Computed values

Calculations on Ba₃P₂Se₈ (C2) with r²SCAN yield a density of 4.71 g/cm³, an energy above competing phases of 22 meV/atom and a cohesive energy of 3.83 eV/atom.
Calculations on MnCoO₄ (C2/c) with r2SCAN+U yield a formation energy of -1.27 eV/atom.
Calculations on CaReB3 (P21/m) with r²SCAN yield a density of 7.78 g/cm³, an energy above competing phases of -17 meV/atom, a cohesive energy of 6.05 eV/atom and a states at Fermi level of 0.13 per eV per atom.
With r2SCAN+rVV10, we obtain for potassium bicarbonate (P1̄) a volume of 12.1 Å³/atom.
With r²SCAN, we obtain for LiMgAg3Al (I4/mmm) a net magnetic moment of 0.00 μB/atom.
Calculations on Fe₂CeB₆ (Immm) with r²SCAN yield a formation energy of -0.47 eV/atom.
Calculations on KTl2AlF6 (Fm-3m) with HSE06 yield a calculated band gap of 5.86 eV.
Calculations on IrTlO₃ (R3̄) with rev-vdW-DF2 yield a density of 9.19 g/cm³, an energy above competing phases of 99 meV/atom and a states at Fermi level of 0.52 per eV per atom.
Calculations on SbTeBr (P3m1) with vdW-DF3-opt2 yield a volume of 32.7 Å³/atom.
When VCoSb (F-43m) is measured, the saturation moment per atom is 0.06 μB (C1_b half-Heusler). Calculations on VCoSb (F-43m) with r²SCAN yield a largest atomic moment of 1.56 μB, a magnetisation of 0.24 T and a size of the spin polarisation at Fermi level of 100 %.
With GGA-PBE, we obtain for CoK₂H₇ (P3m1) a density of 1.85 g/cm³, an energy above competing phases of 34 meV/atom and a cohesive energy of 2.41 eV/atom.
With GW (G0W0 from r2SCAN), we obtain for Ba2InNbO6 (Fm-3m) a calculated band gap of 5.43 eV.